{"formula": "gas-phase reaction Si(SiH3)(OMe)3 → Si(OMe)3 + SiH3", "xc": "a collision-limit estimate on CCSD(T)//PBE0-D3(BJ)", "remark": "not checked against measurements", "upper limit of log10 k∞ (k∞ in s⁻¹) at 200 °C": -18.7, "upper limit of log10 k∞ (k∞ in s⁻¹) at 300 °C": -12.3, "upper limit of log10 k∞ (k∞ in s⁻¹) at 400 °C": -7.8}
{"formula": "gas-phase reaction [TaCl5]2 → 2 TaCl5", "xc": "a collision-limit estimate on r2SCAN-D4//PBE0-D3(BJ)", "remark": "not checked against measurements; at the collision or kT/h limit", "upper limit of log10 k∞ (k∞ in s⁻¹) at 200 °C": 13.0, "upper limit of log10 k∞ (k∞ in s⁻¹) at 300 °C": 13.1}
{"formula": "gas-phase reaction ZnF2 → ZnF + F", "xc": "a collision-limit estimate on CCSD(T)//PBE0-D3(BJ)", "remark": "not checked against measurements", "upper limit of log10 k∞ (k∞ in s⁻¹) at 200 °C": -38.6, "upper limit of log10 k∞ (k∞ in s⁻¹) at 300 °C": -28.9, "upper limit of log10 k∞ (k∞ in s⁻¹) at 400 °C": -22.0}
{"formula": "gas-phase reaction ZrF3(OH) → ZrF3 + OH", "xc": "a collision-limit estimate on CCSD(T)//PBE0-D3(BJ)", "remark": "not checked against measurements", "upper limit of log10 k∞ (k∞ in s⁻¹) at 200 °C": -42.2, "upper limit of log10 k∞ (k∞ in s⁻¹) at 300 °C": -31.9, "upper limit of log10 k∞ (k∞ in s⁻¹) at 400 °C": -24.6}
{"formula": "the gas-phase reaction WCl5(NEtMe) → WCl5 + NEtMe", "xc": "a collision-limit estimate on ωB97M-V//PBE0-D3(BJ)", "remark": "not checked against measurements; unsure, as CCSD(T) disagrees; spin-orbit coupling is treated only roughly", "upper limit of log10 k∞ (k∞ in s⁻¹) at 200 °C": 0.0, "upper limit of log10 k∞ (k∞ in s⁻¹) at 300 °C": 3.4, "upper limit of log10 k∞ (k∞ in s⁻¹) at 400 °C": 5.8}
{"formula": "the gas-phase reaction [AlI3]2 → 2 AlI3", "xc": "a collision-limit estimate on ωB97M-V//PBE0-D3(BJ)", "remark": "not checked against measurements", "upper limit of log10 k∞ (k∞ in s⁻¹) at 200 °C": 7.3, "upper limit of log10 k∞ (k∞ in s⁻¹) at 300 °C": 9.4, "upper limit of log10 k∞ (k∞ in s⁻¹) at 400 °C": 10.9}
{"formula": "gas-phase reaction AlH3(thf) → AlH3 + THF", "case": "thf: tetrahydrofuran", "xc": "a collision-limit estimate on r2SCAN-D4//PBE0-D3(BJ)", "remark": "not checked against measurements", "upper limit of log10 k∞ (k∞ in s⁻¹) at 200 °C": 5.5, "upper limit of log10 k∞ (k∞ in s⁻¹) at 300 °C": 7.6, "upper limit of log10 k∞ (k∞ in s⁻¹) at 400 °C": 9.0}
{"formula": "gas-phase reaction ZnMe(OH) → ZnMe + OH", "xc": "a collision-limit estimate on r2SCAN-D4//PBE0-D3(BJ)", "remark": "not checked against measurements", "upper limit of log10 k∞ (k∞ in s⁻¹) at 200 °C": -29.1, "upper limit of log10 k∞ (k∞ in s⁻¹) at 300 °C": -21.1, "upper limit of log10 k∞ (k∞ in s⁻¹) at 400 °C": -15.4}
{"formula": "gas-phase reaction Ge(hfac)2 → Ge(hfac) + hfac", "case": "hfac: hexafluoroacetylacetonato", "xc": "a collision-limit estimate on ωB97M-V//PBE0-D3(BJ)", "remark": "not checked against measurements", "upper limit of log10 k∞ (k∞ in s⁻¹) at 200 °C": -14.8, "upper limit of log10 k∞ (k∞ in s⁻¹) at 300 °C": -8.5, "upper limit of log10 k∞ (k∞ in s⁻¹) at 400 °C": -4.1}
{"formula": "the gas-phase reaction [ZnF2]2 → 2 ZnF2", "xc": "a collision-limit estimate on CCSD(T)//PBE0-D3(BJ)", "remark": "not checked against measurements", "upper limit of log10 k∞ (k∞ in s⁻¹) at 200 °C": 0.7, "upper limit of log10 k∞ (k∞ in s⁻¹) at 300 °C": 3.5, "upper limit of log10 k∞ (k∞ in s⁻¹) at 400 °C": 5.4}
{"formula": "gas-phase reaction MoCp(allyl)(CO)2 → MoCp(CO)2 + allyl", "xc": "a collision-limit estimate on ωB97M-V//PBE0-D3(BJ)", "remark": "not checked against measurements; a ground state's spin is unsure", "upper limit of log10 k∞ (k∞ in s⁻¹) at 200 °C": -16.1, "upper limit of log10 k∞ (k∞ in s⁻¹) at 300 °C": -9.7, "upper limit of log10 k∞ (k∞ in s⁻¹) at 400 °C": -5.2}
{"formula": "the gas-phase reaction TaCl4(StBu) → TaCl4 + StBu", "xc": "a collision-limit estimate on r2SCAN-D4//PBE0-D3(BJ)", "remark": "not checked against measurements", "upper limit of log10 k∞ (k∞ in s⁻¹) at 200 °C": -9.5, "upper limit of log10 k∞ (k∞ in s⁻¹) at 300 °C": -4.4, "upper limit of log10 k∞ (k∞ in s⁻¹) at 400 °C": -0.9}
{"formula": "the gas-phase reaction AlCl2(SH) → AlCl2 + SH", "xc": "a collision-limit estimate on ωB97M-V//PBE0-D3(BJ)", "remark": "not checked against measurements", "upper limit of log10 k∞ (k∞ in s⁻¹) at 200 °C": -26.1, "upper limit of log10 k∞ (k∞ in s⁻¹) at 300 °C": -18.5, "upper limit of log10 k∞ (k∞ in s⁻¹) at 400 °C": -13.2}
{"formula": "gas-phase reaction BCl3(NHMe2) → BCl3 + HNMe2", "xc": "a collision-limit estimate on PBE0-D3(BJ)", "remark": "not checked against measurements", "upper limit of log10 k∞ (k∞ in s⁻¹) at 200 °C": 4.2, "upper limit of log10 k∞ (k∞ in s⁻¹) at 300 °C": 6.7, "upper limit of log10 k∞ (k∞ in s⁻¹) at 400 °C": 8.5}
{"formula": "gas-phase reaction Zr(NMe2)3(StBu) → Zr(NMe2)3 + StBu", "xc": "a collision-limit estimate on PBE0-D3(BJ)", "remark": "not checked against measurements", "upper limit of log10 k∞ (k∞ in s⁻¹) at 200 °C": -21.4, "upper limit of log10 k∞ (k∞ in s⁻¹) at 300 °C": -14.2, "upper limit of log10 k∞ (k∞ in s⁻¹) at 400 °C": -9.1}
{"formula": "the gas-phase reaction [AlBr3]2 → 2 AlBr3", "xc": "a collision-limit estimate on CCSD(T)//PBE0-D3(BJ)", "remark": "not checked against measurements", "upper limit of log10 k∞ (k∞ in s⁻¹) at 200 °C": 5.9, "upper limit of log10 k∞ (k∞ in s⁻¹) at 300 °C": 8.2, "upper limit of log10 k∞ (k∞ in s⁻¹) at 400 °C": 9.8}
{"formula": "gas-phase reaction [AlCl2(OAc)]2 → 2 AlCl2(OAc)", "xc": "a collision-limit estimate on CCSD(T)//PBE0-D3(BJ)", "remark": "not checked against measurements", "upper limit of log10 k∞ (k∞ in s⁻¹) at 200 °C": 3.7, "upper limit of log10 k∞ (k∞ in s⁻¹) at 300 °C": 6.6, "upper limit of log10 k∞ (k∞ in s⁻¹) at 400 °C": 8.6}
{"formula": "the gas-phase reaction P(tBu)Cl2 → PCl2 + tBu", "xc": "a collision-limit estimate on ωB97M-V//PBE0-D3(BJ)", "remark": "not checked against measurements", "upper limit of log10 k∞ (k∞ in s⁻¹) at 200 °C": -9.9, "upper limit of log10 k∞ (k∞ in s⁻¹) at 300 °C": -4.7, "upper limit of log10 k∞ (k∞ in s⁻¹) at 400 °C": -1.0}
{"formula": "gas-phase reaction Ti(CF3)(OMe)3 → Ti(CF3)(OMe)2 + OMe", "xc": "a collision-limit estimate on PBE0-D3(BJ)", "remark": "not checked against measurements; a species has a lower, rearranged form", "upper limit of log10 k∞ (k∞ in s⁻¹) at 200 °C": -23.6, "upper limit of log10 k∞ (k∞ in s⁻¹) at 300 °C": -16.0, "upper limit of log10 k∞ (k∞ in s⁻¹) at 400 °C": -10.6}
{"formula": "gas-phase reaction GaHF2 → GaF2 + H", "xc": "a collision-limit estimate on PBE0-D3(BJ)", "remark": "not checked against measurements", "upper limit of log10 k∞ (k∞ in s⁻¹) at 200 °C": -18.8, "upper limit of log10 k∞ (k∞ in s⁻¹) at 300 °C": -12.6, "upper limit of log10 k∞ (k∞ in s⁻¹) at 400 °C": -8.3}
{"formula": "gas-phase reaction BiMe2(OMe) → BiMe2 + OMe", "xc": "a collision-limit estimate on r2SCAN-D4//PBE0-D3(BJ)", "remark": "not checked against measurements", "upper limit of log10 k∞ (k∞ in s⁻¹) at 200 °C": -7.2, "upper limit of log10 k∞ (k∞ in s⁻¹) at 300 °C": -2.7, "upper limit of log10 k∞ (k∞ in s⁻¹) at 400 °C": 0.4}
{"formula": "gas-phase reaction IrCl4 → IrCl3 + Cl", "xc": "a collision-limit estimate on ωB97M(2)//PBE0-D3(BJ)", "remark": "not checked against measurements; a ground state's spin is unsure", "upper limit of log10 k∞ (k∞ in s⁻¹) at 200 °C": -7.1, "upper limit of log10 k∞ (k∞ in s⁻¹) at 300 °C": -2.9, "upper limit of log10 k∞ (k∞ in s⁻¹) at 400 °C": 0.0}
{"formula": "gas-phase reaction Se(NH2)2 → Se(NH2) + NH2", "xc": "a collision-limit estimate on r2SCAN-D4//PBE0-D3(BJ)", "remark": "not checked against measurements", "upper limit of log10 k∞ (k∞ in s⁻¹) at 200 °C": -5.1, "upper limit of log10 k∞ (k∞ in s⁻¹) at 300 °C": -1.0, "upper limit of log10 k∞ (k∞ in s⁻¹) at 400 °C": 1.9}
{"formula": "gas-phase reaction MoCl3(NMe2)2 → MoCl3(NMe2) + NMe2", "xc": "a collision-limit estimate on CCSD(T)//PBE0-D3(BJ)", "remark": "not checked against measurements", "upper limit of log10 k∞ (k∞ in s⁻¹) at 200 °C": -3.6, "upper limit of log10 k∞ (k∞ in s⁻¹) at 300 °C": 0.4, "upper limit of log10 k∞ (k∞ in s⁻¹) at 400 °C": 3.2}